{"formula": "Ga-Zn-O in the amorphous phase (Ga:Zn at. ratio 1:2)", "case": "Zn atom (bonded to 4 O; 3.13 Å from the defect) at an O vacancy holding two H (charge +2; as one H on metal and a hydroxyl; the missing O was bonded to 1 Ga and 3 Zn; nearest metals Zn at 1.7 Å, Zn at 2.0 Å, Zn at 2.9 Å, Ga at 3.0 Å and Zn at 3.1 Å)", "xc": "LAK on r²SCAN geometries", "remark": "such values missed their lab check; a learned potential made the glass; includes a lasting rearrangement of the glass", "zinc-67 quadrupolar coupling C_Q [MHz]": -36.2}
{"formula": "clean wurtzite ZnO(10-10) slab", "case": "ordered monolayer of the phosphonic acid C12H24F3O3P (R-PO(OH)2 → RPO3H* + H*, R = 12,12,12-trifluorododecyl, H* on a surface anion), Γ = 2.39 molecules nm⁻², 2/cell", "xc": "rev-vdW-DF2", "remark": "not checked against measurements; protons moved, so the layer isn't quite the equation's product", "per-molecule reaction energy ΔE_r (from the uncoated surface and gaseous reactant, ΔE_r < 0 favorable) [eV]": -4.09, "reaction energy per unit area relative to the uncoated surface and gas-phase molecules (negative = favorable) [eV/nm²]": -9.8}
{"formula": "Ta substituting for Si at the (114)[1-10] symmetric tilt grain boundary in C11b WSi2", "case": "one solute atom per 0.82 nm²", "xc": "r2SCAN", "remark": "not checked against measurements", "energy of the solute at its most stable segregation site minus that on a substitutional site in bulk WSi2 [eV]": -2.12}
{"formula": "Sn-substituted Pca2₁ Hf0.5Zr0.5O2, 6.25% of cation sites", "case": "film orientation (111), biaxial strain 0%, one Hf15Zr15Sn2O64 SQS, switching path: uniform, polar ↔ spacer layer swap", "xc": "r²SCAN+rVV10", "mean anion–cation relative displacement [Å]": 0.560, "path-averaged dynamical charge of the anion [e]": -1.94}
{"formula": "AlHF2 adsorbed on Al-terminated Ni2Al3(10-11)", "xc": "detailed balance with unit sticking on RPBE//rev-vdW-DF2", "remark": "the same calculation in rev-vdW-DF2 missed its lab check on binding energies", "log10(k_d/s⁻¹) for desorption at 200 °C": -1.4, "log10(k_d/s⁻¹) for desorption at 300 °C": 1.8, "log10(k_d/s⁻¹) for desorption at 400 °C": 4.1}
{"formula": "a-InGaZnO (In:Ga:Zn = 2:3:1)", "case": "O atom (bonded to 2 In and 1 Ga; 2.94 Å from the defect) at an O vacancy holding two H (charge 0; as two H on metals; the missing O was bonded to 2 In and 2 Ga; nearest metals Ga at 2.2 Å, In at 2.3 Å, In at 2.4 Å, Ga at 2.5 Å and In at 3.4 Å)", "xc": "LAK on r²SCAN geometries", "remark": "such values missed their lab check; a learned potential made the glass", "electric quadrupole coupling constant C_Q of the O-17 nucleus [MHz]": 5.12}
{"formula": "zinc-blende GaP", "case": "pair made of interstitial hydrogen and interstitial hydrogen (H_{i}–H_{i}), charge 0, D2d symmetry, local vibrational mode: the 2nd highest of 3, mainly a rattling of the whole H2 molecule, 2-fold degenerate", "xc": "RPBE at r²SCAN's lattice", "harmonic vibrational frequency (64-site supercell, single k-point) [1/cm]": 802}
{"formula": "Co_Al substitutional defect at the coincidence-site interface of RuAl(110) and Ta-terminated WC-structured TaN(0001)", "case": "1 solute per 1.51 nm², 6:10 surface unit cell match, twist angle 24.7°, TaN strain 1.6% and -0.5%", "xc": "RPBE", "remark": "not checked against measurements; an idealized interface, with no sites tried inside the TaN", "energy of the solute at its most stable segregation site minus that on a substitutional site in bulk RuAl [eV]": -0.50}
{"formula": "cubic Al8SbAs7", "sg": "No. 216", "case": "interstitial hydrogen (H_{i}), atomically ordered alloy", "xc": "r²SCAN with HSE06 band edges", "remark": "a lower state may be missing", "highest stable charge state [e]": 1, "lowest stable defect charge state [e]": -1}
{"formula": "Ga-Zn-O in the amorphous phase (Ga:Zn at. ratio 2:1)", "case": "H atom (neighbours Ga at 1.68 Å (which has 4 O), Zn at 1.71 Å (3 O); nearest O at 2.60 and 2.63 Å) at an O vacancy holding one H (charge +1; as H on metal; the missing O was bonded to 2 Ga and 1 Zn; nearest metals Ga at 1.7 Å, Zn at 1.8 Å, Ga at 3.0 Å, Zn at 3.3 Å and Ga at 3.5 Å)", "xc": "HSE06 on r²SCAN geometries", "remark": "such values missed their lab check, which had only other elements; a learned potential made the glass", "quadrupolar coupling C_Q(²H) [MHz]": 0.076, "asymmetry η_Q of the quadrupole coupling tensor": 0.24}
{"formula": "Mo atom occupying the N lattice site of a freestanding h-BN single layer", "xc": "HSE06", "lowest-energy charge state for a mid-gap Fermi level [e]": 0.00, "most positive stable charge state [e]": 1, "lowest thermodynamically stable charge state [e]": -1}
{"formula": "MgF2", "sg": "P42/mnm", "case": "rutile-type structure, in shear on (010) along [001], other stresses relaxed", "xc": "RPBE", "remark": "the same calculation in r2SCAN missed its lab check", "ideal shear strength τ_max (first peak of true stress vs. strain) [GPa]": 11.2}
{"formula": "Si3N4 capped with SiO2", "case": "Si dangling bond (backed by two N and one O) with As in place of the Si (charge -2; at the interface; nearest its centre are As at 0.0 Å, N at 1.8 Å and O at 1.9 Å) in a stack", "xc": "PBEsol on HSE06 geometries", "remark": "atoms' shifts narrowly missed their lab check; one small model of the interface", "initial-state O 1s binding energy shift due to the defect, for a single atom 3.1 Å from the defect centre [eV]": -1.47, "initial-state Si 2p binding energy shift due to the defect, for a single atom 3.1 Å from the defect centre [eV]": -2.03, "initial-state O 1s binding energy shift due to the defect, for a single atom 3.2 Å from the defect centre [eV]": -1.04, "average initial-state Si 2p BE shift due to the defect for 2 atoms 3.3 Å from its center [eV]": -1.40, "initial-state O 1s binding energy shift due to the defect, for a single atom 3.4 Å from the defect centre [eV]": -1.11, "defect-induced initial-state O 1s binding-energy shift for one atom 3.6 Å from the defect center (lower-valued of 2 site types at that distance) [eV]": -1.13}
{"formula": "4H-SiC", "sg": "P63mc", "case": "As on Si's site next to vanadium (V, which isn't a vacancy) on Si's site, on the hexagonal site of Si and the quasi-cubic site of Si, net spin 1 μB at charge +1 and 2 μB at charge 0", "xc": "r2SCAN", "remark": "such barriers missed their lab check, and real ones can be far lower", "ΔE_b for electron capture, q = +1 (classical, from potential energy curves along the configuration coordinate) [eV]": 0.80, "Marcus-theory energy barrier to electron capture, initial charge +1 [eV]": 0.70, "E_b,p (classical, CC diagram, q = 0 before capture) [eV]": 0.81, "ΔE_b for h⁺ capture (Marcus), initial charge state 0 [eV]": 0.78}
{"formula": "amorphous GeO2", "case": "reaction Ge-O + HBr → Ge-Br + H-O of one molecule with one Ge-O bond, at one 1.74 Å bond picked for a low transition state, with the attacked Ge bonded to 4 O, and the leaving O to 2 Ge at an angle of 131° to the bond, before the molecule comes", "xc": "r²SCAN+rVV10", "remark": "a learned potential made the glass", "net atomic charge on the attacked Ge (Bader) [e]": 2.50, "Bader charge q(O) of the leaving atom [e]": -1.26}
{"formula": "HfZrO4", "sg": "No. 7", "case": "pair made of aluminum at the zirconium position and yttrium at the hafnium position (Al_{Zr}–Y_{Hf}), polar orthorhombic phase, Hf and Zr in alternate (001) planes, charge -1, spin 1/2, about C1 symmetry, nucleus: O with 2 Zr at 2.02 to 2.26 Å and 1 Hf at 2.14 Å, 2.59 Å from the atom with the most spin", "xc": "HSE06", "remark": "this charge is never the stable one", "¹⁷O A-tensor eigenvalue of smallest magnitude [MHz]": -1.72, "¹⁷O A-tensor eigenvalue of intermediate magnitude [MHz]": -2.04, "¹⁷O A-tensor eigenvalue of largest magnitude [MHz]": -39.6, "core contribution to the ¹⁷O Fermi contact term [MHz]": 10.6}
{"formula": "hexagonal La2O3", "case": "pair made of zirconium at the lanthanum position and an oxygen vacancy defect (Zr_{La}–Vac_{O}), charge -2, spin 3/2, on the O site with 4 La at a mean 2.39 Å, about C3v symmetry, nucleus: La with 7 O at 2.39 to 2.79 Å, 3.87 Å from the atom with the most spin, mean of 3 alike", "xc": "HSE06", "atomic spin population (Voronoi partitioning) [electrons]": 0.029, "spin-up minus spin-down p occupation in the atom's PAW sphere [electrons]": 0.001, "N_d↑ − N_d↓ in the atom's PAW sphere [electrons]": 0.012, "f-electron spin density integrated over the atomic PAW sphere [electrons]": 0.005}
{"formula": "adsorbate-free Pd (111) facet", "case": "surface Pd atom (bonded to 9 Pd, and to 2 C of the adsorbate; 0.1 Å above the adsorbate-free surface's top heavy atom; one of 2 alike) beside intact adsorbed aniline, adsorbate coverage of 0.95 per nm²", "xc": "r²SCAN on r²SCAN+rVV10 geometries", "Bader atomic charge q(Pd) in the electronic ground state [e]": 0.07, "Bader charge on core-ionised Pd, counting the hole's positive charge [e]": 0.24, "peak-to-peak variation of the initial-state palladium 3d5/2 shift among like atoms [eV]": 0.08}
{"formula": "amorphous InGaZnO4 with 6.9 OH per nm²", "case": "etch step *Zn + *OH + HF(g) → *Zn-F + H2O(g) (HF turning OH into H2O, with its F going to Zn), 1.16 nm² cell", "xc": "ωB97M-V//r²SCAN+rVV10", "remark": "not checked against measurements; one patch of a glass that a learned potential made; the saddle covers only part of the step; the surface is metastable, as it has a lower form", "forward activation barrier starting from the adsorbed reactant [eV]": 0.04, "E_TS relative to the separated reactants [eV]": -0.79, "backward barrier from the adsorbed product state [eV]": 0.45}
{"formula": "diamond cubic Si", "sg": "No. 227", "case": "pair made of bismuth on a lattice site and zinc on a lattice site (Bi_{Si}–Zn_{Si}), most favourable atomic arrangement for each defect charge", "xc": "r2SCAN", "transition level ε(0/−) measured from the VBM [eV]": 0.15, "pressure derivative of the (0/-1) level position above the valence-band maximum [meV/GPa]": -3, "pressure coefficient of E_C − ε(0/-1) [meV/GPa]": -15}
{"formula": "amorphous HfO2 surface with an OH density of 6.7 nm⁻²", "case": "reaction O-H* + MoO2Cl2 → O-MoO2Cl* + HCl (first ligand exchange), 1.19 nm² supercell", "xc": "r²SCAN+rVV10", "remark": "this method missed its lab check on barriers; one patch of a glass that a learned potential made; other bonds change too; the path ends above the lowest product, and the step's own rise may be far lower; the saddle may be that of another motion", "overall energy barrier including desorption (largest rise from any state to a later one) [eV]": 1.41}
{"formula": "gaseous Ti2(C8H14NO2)2(OiPr)6 in the saturated vapor over solid Ti2(C8H14NO2)2(OiPr)6 (C8H14NO2 has SMILES COCCN=C(C)C=C(C)[O-])", "case": "hypothetical molecular crystal built by substitution in the Zr analogue's structure, P-1, 1 f.u. in the primitive cell", "xc": "r²SCAN-D4//rev-vdW-DF2", "remark": "the same calculation in rev-vdW-DF2 missed its lab check on differences between like compounds; melting and decomposition are ignored; this method overstates metal-organics' vapor pressures, on average over tenfold; a very soft mode may overstate the entropy and pressure", "molar fraction at a saturation vapour pressure of 1 Torr": 1e-08}
{"formula": "amorphous HfO2/amorphous SiO2 heterostructure", "case": "O vacancy with added H (charge -1; 1.6 Å into the amorphous HfO2 from the interface; nearest its centre are H at 0.0 Å, Hf at 2.0 Å and Hf at 2.0 Å) in a stack", "xc": "PBEsol on HSE06 geometries", "remark": "atoms' shifts narrowly missed their lab check; one small model of the interface; includes a wider rearrangement of the stack; atoms move off their sites", "initial-state O 1s binding energy shift due to the defect, for a single atom 3.7 Å from the defect centre [eV]": -0.50, "initial-state O 1s binding energy shift due to the defect, for a single atom 3.9 Å from the defect centre [eV]": -0.42}
{"formula": "amorphous In-Ga oxide (In:Ga = 2:1)", "case": "O atom (bonded to 2 In and 1 Ga at 1.95 to 2.13 Å), defect-free, quenched sample 7", "xc": "HSE06 on r²SCAN geometries", "remark": "such values missed their lab check; a learned potential made the glass", "electric quadrupole coupling constant C_Q of the O-17 nucleus [MHz]": 4.82}
{"formula": "cubic Ta", "sg": "No. 229", "case": "kink in the [1-11]-directed step bounding the (110) terrace, from the unreconstructed (15 10 -3) vicinal surface, kink spacing 10.4 Å, terrace width 9.1 Å", "xc": "PBEsol", "remark": "not checked against measurements; not converged with the slab's thickness or the k-mesh; depends on the convention for the step's length, here its perpendicular projection", "formation energy of one of the two kink types [meV]": 105}
{"formula": "bare Ru(0001)", "case": "ordered monolayer of the carboxylic acid C12H25NO2 (R-COOH → RCOO* + ½ H2, R = 11-aminoundecyl), 5.29 molecules per nm², 1 per cell", "xc": "rev-vdW-DF2", "remark": "this kind of calculation missed its lab check", "monolayer thickness d between the uppermost atoms of the uncoated substrate and of the molecules, neglecting H [Å]": 17.8}
{"formula": "α-cristobalite SiO2(101) with a single-silanol density of 4.9 nm⁻²", "case": "band of the twist of CH2 bonded to C and N (2 modes per cell) at the reacting site after the step O-H* + SiMe3(NEt2) → O-SiMe2(NEt2)* + CH4, 1.6 nm² surface cell", "xc": "rev-vdW-DF2", "remark": "such values missed their lab check in r2SCAN+rVV10; the product may have lower forms", "intensity-weighted ⟨ν̃_harm⟩ [1/cm]": 1296}
{"formula": "the aqueous equilibrium [Sn(C6H6O7)(H2O)2] ⇌ [Sn(C6H5O7)(H2O)]⁻ + H2O + H⁺", "case": "ligand, in any protonation state: citrate", "xc": "r²SCAN-D4/SMD//B3LYP-D4 with 12 explicit outer waters", "remark": "the same calculation in ωB97M-V/SMD missed its lab check; the method's mean absolute error on like measurements is 2.6 log units", "acid dissociation exponent at 25 °C": 1.4}
{"formula": "the reaction Al(N(CH3)2)(Me-amd)* → Al(Me-amd)* + N(CH3)2* on Al/Cu-terminated η2-CuAl(001) (axes b < c < a)", "case": "Me-amd: N,N'-dimethylacetamidinate", "xc": "rev-vdW-DF2", "remark": "the barrier may be too low, as DFT didn't follow the whole path", "breaking Al-N bond distance at the TS [Å]": 3.44, "ν‡ (magnitude of the imaginary frequency, fixed slab) [1/cm]": 64, "net QTAIM charge on the adsorbate in the transition state [e]": -0.54, "zero-point energy contribution to the forward activation barrier [eV]": -0.03}
{"formula": "monoclinic ZrO2(-111) hydroxylated to 4.5 bridged OH groups/nm²", "case": "N atom (in C4H12HfN2; bonded to 2 C and Hf; accepting an H bond from O) of the adsorbed product of the step O-H* + O-Hf(NMe2)3* → (O)2Hf(NMe2)2* + HNMe2 (earlier: Hf(NMe2)4 binds at O-H and loses NMe2 as HNMe2), adsorbate coverage of 0.75 per nm²", "xc": "PBEsol ΔSCF on r²SCAN+rVV10 geometries", "remark": "not checked against measurements; the product may have lower forms", "N 1s core-level shift with respect to N bound to 2 C and Hf in gas-phase Hf(NMe2)4 [eV]": -0.57}
{"formula": "adsorbate-free Cu (100) facet", "case": "surface Cu atom (bonded to 8 Cu, and to Cl of the adsorbate; 0.1 Å above the adsorbate-free surface's top heavy atom) beside intact adsorbed SiMe3Cl, adsorbate coverage of 0.99 per nm²", "xc": "PBEsol ΔSCF on r²SCAN+rVV10 geometries", "remark": "its lab check passed, but had no case like this", "Cu 2p3/2 BE (vs. E_F, one-point calibration to experiment) [eV]": 932.47, "Cu 2p3/2 binding energy shift relative to the substrate peak [eV]": -0.34}
{"formula": "Ga dangling bond back-bonded to three N atoms near the interface of SiO2 on the polar faces of Al0.25Ga0.75N", "case": "0.6 Å into the Al0.25Ga0.75N from interface 1, the metal face, (0001), of Al0.25Ga0.75N against SiO2, total charge 0, reaction: among the atoms of Ga-H + HF, a step that breaks Ga-H and F-H and forms Al-F and H-H", "xc": "r²SCAN + transition-state theory with a kT/h prefactor", "remark": "one path at one site in one model; a more direct path may be much lower; an end point may not be fully relaxed; not checked against measurements", "log10 of the backward rate constant in s⁻¹, including ZPE correction, at 125 °C": 5.0, "log10 of the backward rate constant in s⁻¹, including ZPE correction, at 400 °C": 8.4}